DFT results

Task: estimate the r2SCAN+D3(BJ) result for NbWSe4 (#6).
Answer: density of states within about 0.2 eV of the Fermi level 0.444 states/eV per atom, shear modulus (Hill average) 33.70 GPa, Young's modulus (Hill average) 82.75 GPa and Poisson's ratio (Hill average) 0.228

Q: What does mBEEF give for Hf3Ga3Al2 (#47) (on the lattice of Ti3Ga3Al2)?
A: The density of states within about 0.2 eV of the Fermi level is 0.405 states/eV per atom.

Task: estimate the DFT-LDA result for C16H22Br6F2N2Si (P-1).
Answer: shear modulus (Hill average) 4.98 GPa, Young's modulus (Hill average) 13.40 GPa and Poisson's ratio (Hill average) 0.344

Q: What does DFT (PBEsol) give for LiHTe (#26) (+1.5% biaxial strain in the (100) plane) (remark: doubtful)?
A: The mean electron effective mass is 0.51 m_e.

Q: What does DFT (PBEsol) give for Ti2BN (#63) (-1.5% uniaxial strain along [010])?
A: The volume is 10 Å³/atom.

Task: estimate the r2SCAN+SOC result for NaCuI6 (#2).
Answer: volume 43 Å³/atom

Task: estimate the DFT-LDA result for Pb4Cd2O4BrCl3 (#1).
Answer: hole mass (harmonic mean over directions) 1.213 m_e

Task: estimate the DFT (PBEsol) result for MnGeS4 (#12) (remark: doubtful: it includes the strain energy of another functional's geometry).
Answer: formation energy -0.5 eV/atom

Task: estimate the DFT (PBEsol) result for titanium(IV) sulfide (TiS2) (#136).
Answer: formation energy -1.3 eV/atom
As measured, TiS2 (P-3m1) has a formation enthalpy of -407.1 kJ/mol (298 K).

Task: estimate the DFT (r2SCAN) result for Ta2FeCo2 (Immm).
Answer: net magnetic moment 0.6 μB/atom

Q: What does PBEsol+DMFT give for W2V2S5Te3 (#6) (-0.75% biaxial strain in the (100) plane)?
A: The computed band gap is 0.0 eV.

Task: estimate the SevenNet-l3i5 (machine-learned potential) result for Mn3Co4Ga (#123).
Answer: elastic constant C44 134.3 GPa, Poisson's ratio (Hill average) 0.203, longitudinal speed of sound in a polycrystal 4.548 km/s, transverse speed of sound in a polycrystal 2.775 km/s and elastic Debye temperature 402.6 K

Q: What does HSEsol give for a freestanding sheet of SnInBiTe4?
A: The computed smallest direct gap is 1.020 eV.

Task: estimate the DFT (PBEsol) result for Eu2SnSeTe2 (#71).
Answer: volume 31 Å³/atom

Task: estimate the WC result for Rb2TaBr6 (#225).
Answer: formation energy -1.6 eV/atom

Task: estimate the HISS result for Ir3PtNi2 (#156).
Answer: net magnetic moment 0.5 μB/atom

Task: estimate the DFT-LDA result for NaAlSiO4 (#82) (I-4 order with 33% unlike pairs) (remark: doubtful: it includes the strain energy of another functional's geometry).
Answer: energy relative to the I-4 order with 100% unlike pairs 91.63 meV/atom

Q: What does PET-MAD-S 1.6 (machine-learned potential) give for TaHf7 (I4/mmm)?
A: The volume is 21 Å³/atom.

Q: What does r2SCAN+rVV10 give for W5TaNi2 (#115)?
A: The formation energy is 0.1 eV/atom.

Task: estimate the HSE06+D3(BJ) result for C56H62Ge2 (#2).
Answer: computed band gap 1.9 eV

Task: estimate the hybrid DFT (HSE06) result for Mn3ZnSeTe3 (P3m1) (on the lattice of Cd3ZnSeTe3).
Answer: net magnetic moment 1.9 μB/atom

Task: estimate the WC result for K2MnCl4Br2 (I4/mmm) (+2.4% uniaxial strain along [001], other dimensions held).
Answer: largest spin moment on one atom 2.941 μB

Q: What does DFT (r2SCAN) give for CsY5S8 (#12) (-2.4% biaxial strain in the (001) plane)?
A: The longest distance from Cs to its first shell of neighbours is 4.156 Å and the strain normal to the (001) plane is 1.837 %.

Task: estimate the SevenNet-l3i5 (machine-learned potential) result for Sr2HfBiO6 (#146).
Answer: volume 15 Å³/atom

Task: estimate the r2SCAN+D3(BJ) result for HfGeSn2Se8 (#2) (remark: doubtful: the average over energy may be far from the value at the Fermi level itself, and can even change the other way).
Answer: density of states within about 0.4 eV of the Fermi level 0.367 states/eV per atom

Q: What does DFT (r2SCAN) give for Na2ZnSiSe4 (I-4) (at 4 GPa)?
A: The volume is 23 Å³/atom.

Q: What does DD-r2SCANH give for orthorhombic copper zinc silicon sulfide (-0.75% uniaxial strain along [001])?
A: The computed band gap is 2.8 eV.
In experiments on unstrained Cu2ZnSiS4 (wurtz-stannite, Pmn21), the band gap is 2.97 eV (300 K, indirect).

Q: What does PET-MAD-S 1.6+D3(BJ) (machine-learned potential) give for Ag2In4BiSbSe4 (#21)?
A: The lowest optical phonon at the zone centre (negative if imaginary) is 20.85 cm⁻¹.

Task: estimate the hybrid DFT (HSE06) result for Na2CaHfTe4 (#10) (+2% biaxial strain in the (010) plane).
Answer: longest distance from Hf to its first shell of neighbours 2.951 Å and strain normal to the (010) plane -0.920 %

Q: What does DFT (r2SCAN) give for VFe2Al (Fm-3m) (remark: without LO-TO splitting)?
A: The highest zone-center phonon frequency is 394 cm-1.

Q: What does CAM-B3LYP give for 8H-silicon carbide (+5.4% shear strain between [11-20] and [1-100])?
A: The onset of strong absorption (10 per μm) is 8.552 eV, the reflectance at 589 nm is 14.25 %, the refractive index at 589 nm is 2.213, the extinction coefficient at 589 nm is 0.000, the refractive index at 193 nm is 2.528 and the extinction coefficient at 193 nm is 0.000.
In the lab, unstrained SiC (wurtzite, P63mc) shows a refractive index of 2.648 (at 589.5 nm).

Q: What does MS-B86bl give for Ba4Ni (Pm-3m)?
A: The density of states within about 0.2 eV of the Fermi level is 0.816 states/eV per atom.